Task: estimate the PBE result for the (100) surface of orthorhombic NiGe in Pnma (10.8 Å film).
Answer: work function φ 4.63 eV

Task: estimate the PBE result for the (010) surface plane of PdNiGeSi in Pmc2_1 (t_film = 18.2 Å).
Answer: work function φ 4.27 eV

Q: What does WC give for the (100) surface plane of eta2-AlCu (t_film = 11.0 Å)?
A: The work function φ is 3.93 eV.

Q: What does PBE give for the (11-20) surface plane of TiNbCN in R3m (t_film = 6.1 Å)?
A: The work function φ is 3.76 eV.

Q: What does PBE give for the (100) surface plane of ordered Hf0.5Ti0.5Si in Pmn2_1 (t_film = 5.5 Å)?
A: The work function φ is 3.97 eV.

Measurements on NiSi (Pnma) find a work function of 4.7 eV.
Q: What does LDA give for the (001) surface of MnP-type NiSi in Pnma (5.6 Å film)?
A: The work function φ is 4.38 eV.

Q: What does r2SCAN give for a thin (010)-oriented layer of CaSb2 (~9 Å thick, outermost Ca replaced by Ba)?
A: The work function φ is 2.85 eV.

Task: estimate the PBE result for a thin (110)-oriented layer of AgSe (approximately 10 Å thick).
Answer: work function φ 5.79 eV

Task: estimate the PBE result for an Al-for-Ge substitution (Al(Ge)) in a sheet of GeSe2 (dopant: Al, 12.5%).
Answer: work function φ 5.08 eV

Task: estimate the r2SCAN+rVV10 result for the (100) surface plane of LaPd2Sb2 in P4/nmm (t_film = 9.3 Å).
Answer: work function φ 4.26 eV

Task: estimate the PBE+D3(BJ) result for a two-dimensional crystal of NbSSe in P-3m1 (3-layer-thick film) (remark: doubtful).
Answer: work function φ 5.88 eV

In experiments on ZrN (Fm-3m), the work function is 3.9 eV.
Task: estimate the r2SCAN result for the (10-10) surface of ZrN in P63/mmc (8.2 Å film).
Answer: work function φ 3.61 eV